Simulation summary

crystal; case; functional; remark; energy relative to the polar phase [meV per 4-atom cell]
an SnS-type monolayer of PbSe; in a form with no polar shift, on its own relaxed lattice; GGA-PBEsol; "not checked against measurements; it has no polar well"; 0.00
single layer of SnS-type SnSiSeTe with Si and Te in the upper sublayer and Sn and Se in the lower sublayer; undisplaced configuration, polar-phase lattice constants; r²SCAN; "not checked against measurements; the gap closes away from the polar form, so it's sensitive to the k-mesh"; 258.56
an SnS-type monolayer of SnSiSe2 (Si and Se above, Sn and Se below); in a form with the cell's two metals shifted opposite ways, on the polar form's lattice; r²SCAN+rVV10; "not checked against measurements; the gap closes away from the polar form, so it's sensitive to the k-mesh"; 211.89
single layer of SnS-type PbGeSSe with Ge and Se in the upper sublayer and Pb and S in the lower sublayer; paraelectric reference structure, own optimized lattice constants; LDA; not checked against measurements; 18.82